Computed values

InAlGa4Sc2O12 [C2] (+2% strain applied along the [100] axis) was studied in HSE06 hybrid DFT, where its calculated smallest direct gap equals 4.613 eV. Al4NP2As [Pmm2] was studied in SevenNet-l3i5 (machine-learned potential), where its Debye temperature from elastic constants equals 467.3 K. Within MACE-MPA-0 (machine-learned potential), NbTi2CrN4 [C2/m] is found to have a K_0 of 231 GPa. LaAsO4 (lanthanum orthoarsenate) [I41/amd] was studied in DFT (PBEsol), where its K_0 equals 117 GPa. Within DFT (PBEsol), Bi2O3 (bismuth sesquioxide) [P-421c] ((001) in-plane biaxial strain of +1%, no out-of-plane cell relaxation) (remark: doubtful) is found to have a direction-averaged hole mass m_h (harmonic mean) of 2.158 m₀. Mn4P3 [C2/m] (at 3 GPa) was studied in DFT (PBEsol) (remark: doubtful: the cells may be in different spin or electronic states, so their differences needn't come from the stated change), where its magnetization M equals 0.43 Bohr magnetons per atom. Hf6CoTe2 [P-62m] was studied in HSE06 hybrid DFT (remark: doubtful: it includes the strain energy of another functional's geometry), where its ΔH_f equals -0.45 eV atom⁻¹. Within r2SCAN meta-GGA, AlInIr4Mn2 [P4/mmm] is found to have a magnetization M of 1.04 Bohr magnetons per atom.